Simulation summary

When the reaction MoO(EtCp)* → Mo(EtCp)* + O* on Mo(110) is calculated with r²SCAN+rVV10//rev-vdW-DF2 (remark: this method puts whole depositions too far uphill), the reaction energy for separately adsorbed reactants and products is -0.01 eV.
When AlN (wurtzite), Zn content 16.7% and Ta content 8.33% of cation sites (zero stress, single Al$_{36}$Zn$_{8}$Ta$_{4}$N$_{48}$ SQS, homogeneous polarization switching via the nonpolar h-BN-like phase) is calculated with DFT (PBEsol) (remark: not checked against measurements), the ferroelectric switching barrier is 172.0 meV per formula unit, the energy of the switched state relative to the initial state, with the dopant sites unchanged is 2.0 meV per formula unit and the switched charge density along c divided by two (P$_{s}$) is 130.3 μC/cm2.
When surface decomposition of SiClI$_{2}$* to SiI$_{2}$* + Cl* on the Si termination of tetragonal-phase WSi$_{2}$(112) is calculated with harmonic transition-state theory on r²SCAN+rVV10//rev-vdW-DF2 (remark: the same calculation in rev-vdW-DF2 missed its lab check on barriers; a pose with a barely broken bond is lower; no saddle was found on the path), the log10 of the reverse rate constant in s⁻¹ at 300 °C, per site at unit coverages is 6.2.
When a Hf atom (in C6H20HfN3O3Zr; bonded to 2 O and 3 N) of the adsorbed product of the step Zr-O-H* + Hf(NMe2)4 → Zr-O-Hf(NMe2)3* + HNMe2 (earlier: ZrCl4 binds at O-H and loses Cl as HCl, then H2O replaces the grafted group's Cl with OH, releasing HCl (three times)) on α-cristobalite SiO2(101) with 4.9 single silanols per nm² (coverage 0.61 per nm²) is calculated with PBEsol ΔSCF on r²SCAN+rVV10 geometries (remark: its lab check passed, but had no case like this; its calibration, in a metal, may not carry over; the product may have lower forms; less sure for a transition metal in a compound), the Hf 4f7/2 binding energy (referenced to the vacuum level of the adsorbate-free surface, calibrated to one measured line) is 20.49 eV.
When a shorted HfO$_{2}$ FeCAP (Pca21 phase, (001) orientation) with CoAl(110) on both sides (monodomain film of 8 cation layers, abrupt interfaces, CoAl in the CsCl structure strained to match it, cubic fluorite as the nonpolar reference, layer 1 at the tail of the polarization vector) is calculated with r²SCAN+rVV10 (remark: not checked against measurements; the electrode is strained by up to 7.3%), the DOS at the Fermi level in cation layer 7 is 0.0039 per eV per cation and the DOS at the Fermi level in cation layer 8 is 0.069 per eV per cation.
We ran rev-vdW-DF2 on the reaction Al(MeCp)Cl* → Al(MeCp)* + Cl* on Al/Sc-terminated Al3Sc(111) and found that its breaking Al-Cl bond distance at the TS is 2.89 Å, its absolute value of the transition-state imaginary frequency, frozen slab is 77 cm⁻¹, its q$_{ads}$(TS), net Bader charge is -0.58 e and its E$_{ZPE}$(TS) − E$_{ZPE}$(IS) is 0.02 eV.
When amorphous AlN with one added Ru atom (charge -1 e, most stable site in each amorphous cell, cell-averaged) is calculated with DFT (r2SCAN) (remark: this method missed its lab check; a learned potential made the glass), the shortest interatomic distance from Ru is 2.09 Å.
We ran DFT (PBEsol) on a Sb atom occupying a Ga lattice site in β-gallium oxide in #12 (Ga_oct site, q = 0) and found that its smallest eigenvalue of the on-site force-constant matrix of Sb is 12.4 eV/Å², its Sb self-force constant in the principal direction of intermediate stiffness is 16.2 eV/Å² and its on-site force constant of Sb along the stiffest direction is 18.2 eV/Å².
We ran r²SCAN+rVV10//rev-vdW-DF2 on the reaction Ta(Cp)* → Ta* + (Cp)* on N-terminated ε-TaN(10-11) (remark: the same calculation in rev-vdW-DF2 missed its lab check; the saddle has no imaginary mode on a rigid slab) and found that its forward activation barrier from the adsorbed reactant is 3.12 eV.
When cleavage on the (111) plane of SiC in F-43m (cut between atomic planes 1.89 Å apart, with Si outermost on one side and C on the other) is calculated with DFT (r2SCAN), the largest magnetic moment on any atom after rigid separation by 1.4 Å is 0.29 μ_B, the largest magnetic moment on any atom after rigid separation by 1.9 Å is 0.40 μ_B, the largest magnetic moment on any atom after rigid separation by 2.6 Å is 0.44 μ_B and the largest magnetic moment on any atom after rigid separation by 3.6 Å is 0.45 μ_B.
We ran DFT (r2SCAN) on a Zn atom (bonded to 4 O; 3.16 Å from the defect) at interstitial H (charge -1; as a hydroxyl; nearest metals Zn at 2.4 Å, In at 2.7 Å, In at 2.8 Å, Ga at 2.8 Å and Ga at 3.0 Å) in a-In–Ga–Zn–O with cation ratio In:Ga:Zn = 1:3:2 (remark: such values missed their lab check; a learned potential made the glass; it may ionize in a larger cell; metals trap two of the electrons, and in HSE06 such forms are almost never as stable as charge +1; the sign means little, as η is near 1) and found that its ⁶⁷Zn NQCC (C_Q) is 20.4 MHz and its quadrupole asymmetry parameter η is 0.93.
We ran rev-vdW-DF2 on surface-bound CN on silicon-terminated Mo$_{5}$Si$_{3}$(110) and found that its q$_{ads}$ (Bader) is -0.79 e, its Δφ on adsorption at 1.01 nm² per adsorbate is 0.35 eV and its upper end of the adsorbate's harmonic vibrational spectrum is 1888 cm⁻¹.
We ran harmonic transition-state theory on RPBE//rev-vdW-DF2 on the surface step cyclo[CH(SiCl)CHCHCHCH]* → (Cp)* + SiCl* on the Si-terminated C54-TiSi$_{2}$(111) surface and found that its 200 °C forward rate constant, log10(k/s⁻¹) is 5.6, its 300 °C forward rate constant, log10(k/s⁻¹) is 6.9 and its 400 °C forward rate constant, log10(k/s⁻¹) is 7.7.
When an Al atom (bonded to O and 2 C, and to N of the surface) of intact adsorbed AlMe2(OiPr) on (0001)-oriented β-Si$_{3}$N$_{4}$ with surface concentrations of 6.0 × 10¹⁴ NH$_{2}$/cm² and 6.0 × 10¹⁴ NH/cm² (coverage 0.67 × 10¹⁴ cm⁻²) is calculated with r²SCAN on r²SCAN+rVV10 geometries, the ground-state q$_{Bader}$(Al) is 2.36 e, the Al Bader charge (core-hole state, incl. hole charge) is 2.56 e and the number of electrons gained by the adsorbate on core-hole formation from Bader analysis, which overestimates the charge transfer is 0.18.
When the band of the symmetric As-H stretch of AsH2 bonded to Ge (one mode per cell) at the reacting site after the step AsH3(g) → AsH2* + H* (at the two atoms of one dimer (bare Ge and bare Ge)) on otherwise H-terminated Si(001)-2×1 (slab model with a cell area of 2.4 nm²) is calculated with r²SCAN+rVV10 (remark: not checked against measurements; this method's intensities are noisy on Si and Ge, and weak ones by twofold or more; the product may have lower forms), the surface-normal component of the infrared intensity per cell is 0.1 km/mol.
We ran r²SCAN with semicore states on an O atom (bonded to 1 In, 1 Ga and 2 Zn at 1.86 to 2.18 Å) in InGaZnO$_{4}$ in a low-density amorphous state at 5.53 g/cm³ (quenched sample no. 6, free of defects) (remark: such values missed their lab check; a learned potential made the glass) and found that its C_Q(¹⁷O) is -2.57 MHz.
We ran r²SCAN+rVV10 on an F atom (bonded to C, and to Hf of the surface) of intact adsorbed hexafluoroacetylacetone (enol) on bare, unpassivated (-111) surface of the monoclinic polymorph of HfO$_{2}$ (coverage 0.76 × 10¹⁴ cm⁻²) (remark: at best metastable, as a reacted form is lower) and found that its F–C bond length is 1.39 Å, its distance from adsorbate F to the bonded surface Hf atom is 2.71 Å and its height along the surface normal, measured from the adsorbate-free slab's topmost heavy atom is 1.5 Å.
When perovskite SrTiO$_{3}$ with 1 Ti replaced by Zr in a supercell of 4 formula units (stress-free, space group P1, pseudocubic axes a ≤ b ≤ c, single domain at 0 K and fixed strain) is calculated with DFT (PBEsol) (remark: the same calculation in r2SCAN+rVV10 missed its lab check; seems to include a switch that may be irreversible; the cell is polar, so this may be a frozen ferroelectric's response; omits the quantum motion that keeps real SrTiO3 non-polar), the ε$_{r}$ along b between E = −1 and +1 MV/cm is 193, the ΔP$_{b}$ at 1 MV/cm (stiffer polarity) is 6.85 μC/cm2, the dielectric energy density at 1 MV/cm applied in the less easily polarised sense of the b axis is 3.12 J/cm³, the induced polarisation along the b axis at 1 MV/cm (softer polarity) is 27.20 μC/cm2 and the volumetric capacitive energy density at 1 MV cm⁻¹ along b, for the field sign giving the larger induced polarization is 4.78 J/cm³.
When La3Sn7 in Cmmm (r2SCAN structure, axes a < c < b) is calculated with DFT (r2SCAN), the specific Sharvin conductance, (001) plane is 0.314 ×10¹⁵ S/m², the specific Sharvin conductance, (100) plane is 0.354 ×10¹⁵ S/m², the specific Sharvin conductance, (010) plane is 0.249 ×10¹⁵ S/m², the specific Sharvin conductance, (110) plane is 0.352 ×10¹⁵ S/m², the specific Sharvin conductance, (101) plane is 0.323 ×10¹⁵ S/m² and the specific Sharvin conductance, (011) plane is 0.315 ×10¹⁵ S/m².
We ran scalar-relativistic r²SCAN on an isolated system of one neutral sulfur atom and one neutral tellurium atom (most stable electronic state found) and found that its highest occupied molecular orbital energy at a separation of 2.2 Å is -5.85 eV.
When the gas-phase reaction CdMe2 + HF → CdMeF + CH4 is calculated with CCSD(T)//PBE0-D3(BJ) (remark: not checked against measurements; the barrier from the reactants' complex may be much higher), the H$_{TS}$ − ΣH(separated reactants) at 298 K, one step is 47.6 kJ mol⁻¹.
We ran detailed balance with unit sticking on optB88-vdW//rev-vdW-DF2 on HCHO/Ru(10-15) (remark: the same calculation in rev-vdW-DF2 missed its lab check on binding energies) and found that its log10 of the desorption rate constant in s⁻¹ at 200 °C is -1.7, its log10 of the desorption rate constant in s⁻¹ at 300 °C is 1.4 and its log10 of the desorption rate constant in s⁻¹ at 400 °C is 3.6.
When a Si atom (bonded to 4 Si at 2.35 to 2.38 Å; 9.3 Å into the Si from the interface) in a stack of Si$_{3}$N$_{4}$ on (001) silicon is calculated with PBEsol ΔSCF on HSE06 geometries (remark: atoms' shifts narrowly missed their lab check; one small model of the interface; the frozen core made Si's shifts 12% too large in test molecules), the Si 2p BE shift (reference: mean Si⁰ peak position inside the Si layer) is 0.00 eV, the Si 2p XPS shift (initial-state part, referenced to the average peak position inside the Si) is 0.00 eV and the total minus initial-state Si 2p core-level shift (both relative to the mean line inside the Si) is 0.00 eV.
We ran PBE0-D3(BJ) on gaseous PH2(hmds) (hmds: bis(trimethylsilyl)amido) and found that its P-L bond length (L bound through H) is 1.425 Å, its P-L bond length (L bound through N) is 1.715 Å, its q(P) of the central atom, IAO is 0.36 e and its q(P) of the central atom from Bader analysis is 1.74 e.
When an In atom (bonded to 6 O; 3.58 Å from the defect) at an O vacancy (charge +2; the missing O was bonded to 1 In and 2 Ga; nearest metals In at 2.1 Å, Ga at 2.6 Å, Ga at 2.7 Å, Zn at 3.2 Å and In at 3.3 Å) in amorphous In-Ga-Zn oxide (In:Ga:Zn = 2:1:1) is calculated with HSE06 on r²SCAN geometries (remark: such values missed their lab check, which had only other elements; a learned potential made the glass), the ¹¹⁵In NMR quadrupolar coupling parameter C_Q is 130 MHz.
We ran LAK on r²SCAN geometries on Cd-substituted InAs (F-43m, 3.12% Cd occupancy on the In site, 5.6×10²⁰ cm⁻³) (ordered neutral dopants, r2SCAN+rVV10 lattice parameters of the pristine host, spin-orbit coupling neglected) (remark: not checked against measurements) and found that its no. of itinerant holes per dopant atom is 1.
We ran B3LYP-D4/C-PCM on the first transition state in the aqueous cleavage of the Si-C bond of SiF3-CH3 (a cluster model of a low-k organosilicate) by HF (6 further explicit waters, etchant at 1 mol/L, associative path; at this point: Si-F forms and H transfer) and found that its Si(central)–C(leaving) bond length is 1.824 Å, its imag. freq. (abs. value) is 59 cm⁻¹, its interatomic distance r(Si-F) for the developing bond is 2.584 Å and its entering group–reaction centre–leaving group angle is 83 deg.
When a Si atom occupying a P lattice site in In$_{4}$AsP$_{3}$ in #215 (ordered alloy, chemical potentials referenced to the elemental phases) is calculated with r²SCAN+rVV10 with HSE06 band edges (remark: not checked against measurements), the defect formation energy with E$_{F}$ halfway between the VBM and CBM is 1.73 eV and the ground-state defect charge for E$_{F}$ − E$_{V}$ = E$_{g}$/2 is -1 e.
We ran DFT (r2SCAN) on tin-doped P6₃mc ZnO with 1.39% substitution on the zinc sublattice (5.9×10²⁰ dopant atoms/cm³) (neutral dopants arranged periodically, fixed undoped r2SCAN cell, without spin-orbit interaction) (remark: not checked against measurements; its carriers just fill a band of the ordered array, and might be free in a random alloy) and found that its E(lowest split CBM level, doped) − E$_{CBM}$(undoped) is -0.248 eV, its spectral weight carried by the lowest level arising from the conduction-band-edge splitting is 85 %, its doping-induced shift of the second-lowest level of the split conduction band edge is 0.935 eV and its Bloch spectral weight of the next-to-lowest level of the split CB edge is 14 %.
When gaseous Ta(OEt)⁺ (quartet, cation of: ethoxotantalum) is calculated with B2GP-PLYP-D3(BJ)//ωB97X-D3(BJ) (remark: the doublet is spin-contaminated, so the true gap may differ much; a ground state's spin is unsure), the doublet–quartet electronic energy gap (E$_{D}$ − E$_{Q}$) is 0.10 eV.
When V3Ga2N in P4132 (r2SCAN structure) is calculated with DFT (PBEsol) (remark: a lower, magnetic state may exist), the resistivity–mean free path product, constant-λ approximation is 37.7 ×10⁻¹⁶ Ω m².
When RhF$_{3}$/Rh(111) is calculated with detailed balance with unit sticking on r²SCAN+rVV10//rev-vdW-DF2 (remark: the same calculation in rev-vdW-DF2 missed its lab check on binding energies; some starts fell apart, so it may be short-lived; the slab's lower magnetic state isn't used), the log10 of the desorption rate constant in s⁻¹ at 200 °C is -24.2, the log10 of the desorption rate constant in s⁻¹ at 300 °C is -16.9 and the log10 of the desorption rate constant in s⁻¹ at 400 °C is -11.8.